Compound & Symmetry & Case & Theory & Remark & Calculated bandgap [eV] & lab value \\
\hline
Zn8S5Se2Te & P3m1 & ε_biax = +1.5% in the (0001) plane & HSE06 & - & 1.2 & - \\
TlSbSe2 & R-3m & - & r²SCAN & doubtful: so small a gap may close between the k-points & 0.1 & TlSbSe2 (monoclinic, P21): band gap = 0.82 eV (single crystal) \\